BEEF-vdW predicts that LaNaOTe (P4/nmm) has a formation energy of -2.20 eV per atom.
HSE06 gives LaMgAg₂In₂ (P3̄m1) (remark: without LO-TO splitting) a highest zone-center phonon frequency of 183 cm⁻¹.